Simulation summary

1. the gas-phase dissociative electron attachment e⁻ + SiMe3(Me-amd) → SiMe2(Me-amd) + CH3⁻, Me-amd: N,N'-dimethylacetamidinato: r2SCAN-D4//ωB97X-D3(BJ) (remark: not checked against measurements) thermochemical threshold energy at 0 K 3.41 eV
2. gas-phase dissociative electron attachment e⁻ + MgCp(NHMe) → Mg(NHMe)⁻ + Cp: ωB97M-V//ωB97X-D3(BJ) (remark: not checked against measurements) thermochemical threshold energy at 0 K 2.51 eV
3. CCHC(CC)CHCHCC adsorbed on Ru(0001) precovered with 9.8 O per nm², 1.02 nm² cell: RPBE//rev-vdW-DF2 (remark: the same calculation in rev-vdW-DF2 missed its lab check on clean surfaces; the layer rearranges into a higher form than its reference, and a lower one may exist; an adsorbed state may be short-lived) formation energy (against CH4(g) and H2(g)) 17.24 eV, change in adsorption energy from the clean surface (positive if weaker) 4.15 eV
4. SiO₂ on InGaZnO₄ (both amorphous), Zn atom (bonded to 4 O at 1.93 to 2.06 Å; 5.5 Å into the amorphous InGaZnO4 from the interface) in a stack: r2SCAN ΔSCF on HSE06 geometries (remark: atoms' shifts narrowly missed their lab check; one small model of the interface) core-level Zn 2p binding-energy shift (relative to the mean line inside the amorphous InGaZnO4) -0.14 eV
5. amorphous InGaZnO4, O atom (bonded to 1 In and 3 Zn; to 1 In and 2 Zn without the defect; 2.75 Å from the defect) at interstitial H (charge -1; as H on metal; nearest metals Zn at 1.6 Å, In at 1.9 Å, Zn at 2.6 Å, Ga at 3.0 Å and In at 3.3 Å): LAK on r2SCAN geometries (remark: such values missed their lab check; a learned potential made the glass; usually not the lowest form at this charge) quadrupole coupling C_Q of ¹⁷O 2.53 MHz
6. S at the Rh(111)/TiN(111) coincidence interface with Ti-terminated TiN, one solute per 1.00 nm² of interface, lattice-matched at 16:13 surface cells with a 13.9° twist, mismatch strain of -0.4% and -0.4% taken up by TiN: PBEsol (remark: the same calculation in r2SCAN missed its lab check; an idealized interface, with no sites tried inside the TiN; the conductor would break within itself first) Rice-Wang change in the work of separation per solute atom (negative if embrittling) (solute on the Rh fracture surface) -2.59 eV
7. clean Cu(100), ordered monolayer of the carboxylic acid C5H10O2 (R-COOH → RCOO* + ½ H2, R = butyl), surface density 3.94 molecules per nm², 1 in each cell: optB88-vdW on rev-vdW-DF2 geometries (remark: not checked against measurements) reaction energy per molecule (from the uncoated surface and the gas, negative if favourable) -1.42 eV
8. diamond-cubic Ge, F interstitial paired with a H interstitial, at the measured lattice, charge 0, C3v symmetry, local vibrational mode: the 3rd highest of 3, a bend or wag of H across its bonds to Ge and Ge, 2-fold degenerate: r²SCAN (remark: the structure may be metastable in r2SCAN) harmonic wavenumber 394 cm-1, harmonic wavenumber (64-site cell, one k-point) 395 cm-1
9. layered hexagonal (held flat) AlN with Lu on 33.3% of the cation sites, clamped to the wurtzite phase's (0001) plane at -3% biaxial strain, one quasi-random Al32Lu16N48 cell: LDA (remark: not checked against measurements) energy relative to the wurtzite film 507.9 meV per formula unit
10. H-covered Si(001)-2×1, band of the twist of SiH2 bonded to two Si (one mode per cell) at the reacting site before the step H* + H* → H2(g) (with one atom from each of two neighbouring top atoms that aren't dimerised (SiH-H and GeH-H); each site atom also has an outer H), 2.4 nm² cell: PBEsol (remark: not checked against measurements; rough, from few k-points) infrared intensity (per cell, summed over both in-plane directions) 13 km/mol
11. one V atom on free-standing monolayer 1H-TaS2 with one S vacancy in the upper face: rev-vdW-DF2 (remark: not checked against measurements) barrier to pass through the sheet from where it lands (from above) 1.95 eV, barrier to pass through the sheet from where it lands (from below) 2.14 eV
12. monoclinic Ga₂O₃, Ti substitutional on Ga paired with an O self-interstitial, most favourable atomic arrangement for each defect charge: r²SCAN (remark: the pair may not be bound; one charge would lose its carrier to a band; not checked against measurements) transition level above valence band (+2/+1) -0.16 eV, pressure coefficient of the transition level's height above the valence band (+2/+1) -5 meV/GPa, pressure coefficient of the transition level's depth below the conduction band (+2/+1) 50 meV/GPa